r²SCAN run on YTi2Co3 (P4/mmm), (110) surface, 6.3 Å film finished: WF = 3.75 eV
PBEsol run on Pb₇Se₅Te₂ (C2/m, no. 12), Bi-on-Pb substitution (site 1 of 4), 1/21 substitution finished: energy of substitution = 0.85 eV
PET-OMat-S (machine-learned potential) run on Cu₂Sc₂Zn₃ (C2/m, no. 12) finished: volume = 16.2 Å^3/atom
r²SCAN run on GaInTe (P3m1, no. 156) finished: near-Fermi-level density of states (DOS, window half-width ≈ 0.2 eV) = 0.306 states/eV per atom, average band velocity magnitude at E_F = 8.129 10⁵ m/s